First-principles data

reduced-density amorphous InGaZnO₄ (ρ = 4.75 g cm⁻³), In atom (bonded to 5 O; 2.64 Å from the defect) at interstitial H (charge +1; as a hydroxyl; nearest metals Zn at 2.3 Å, Zn at 2.4 Å, In at 2.6 Å, Zn at 2.7 Å and Ga at 2.9 Å) | HSE06 on r²SCAN geometries (remark: such values missed their lab check, which had only other elements; a learned potential made the glass) | ¹¹⁵In quadrupolar coupling constant C_Q 282 MHz